Crystal	Symmetry	Case	Method	Remark	Result
D022 TaNi3	I4/mmm	-	DFT (LDA)	-	calculated band-gap energy 0.0 eV
Mg2CdZn2Se5	I-4m2	(100) surface, 4.1 Å film	DFT-HSE06	-	calculated band-gap energy 3.2 eV
Sr4GaBi	C2/c	Ge substituting for Bi, 1 in 4	DFT-HSE06	-	DOS within ~0.4 eV of EF 0.528 states/eV per atom
Ca2Mg3Ir	P63/mmc	Na_Ca, substitution level 1/12	DFT-r2SCAN	-	substitution energy E_sub 0.7 eV
Rh3Cu	R-3m	(11-20) surface plane, 4.0 Å thick layer	DFT-HSE06	-	DOS within ~0.2 eV of EF 0.674 states/eV per atom
Au4InGa2	R-3m	(10-11) surface, 7.3 Å film	DFT-r2SCAN	-	E_surf 0.6 J m-2
La2AuAl7	C222	Tl substituting for Al (site 5 of 5), 1 in 21	DFT-PBEsol	-	DOS within ~0.4 eV of EF 0.378 states/eV per atom
Ca2PbI6	P-31m	neutral I_i, 27-atom supercell, elemental reference states	MACE-MPA-0+D3(BJ) (machine-learned potential)	-	formation energy 0.9 eV
Be4B	P4/nmm	neutral V_Be (11-fold site), B-rich environment, 40 atoms per supercell	DFT-PBEsol	doubtful	formation energy 1.0 eV
LaNbSi3	P63/mmc	-	SG4	-	calculated band-gap energy 0.0 eV
Ti2WAl	P4/mmm	-	DFT-PBEsol	-	lowest ω_opt(Γ) (< 0 if imaginary) 189.4 cm⁻¹
NiAu4Sn10	R-3m	(0001) surface plane, 19.9 Å thick layer	DFT-PBEsol	-	E_surf 0.4 J m-2
MgVO3	Cmcm	W_V, substitution level 1/8	DFT-PBEsol	-	net spin magnetic moment per cell 7 μB; largest atomic spin magnetic moment 0.763 μB
YPdZnGe2	I-4m2	neutral V_Zn, cell size N_atoms = 25	DFT-r2SCAN	-	DOS within ~0.4 eV of EF 0.261 states/eV per atom
LN-type ZnSnO3	-	Cu_Sn, substitution level 1/8	PBEsol+DMFT	-	largest paramagnetic-state d-shell local moment at long times 0.451 μB; largest instantaneous d-shell moment m_inst 0.959 μB
ordered MgS0.2Se0.8	I-4	-	PBEsol+D3(BJ)	-	reciprocal of the direction-averaged inverse hole effective mass 0.542 m₀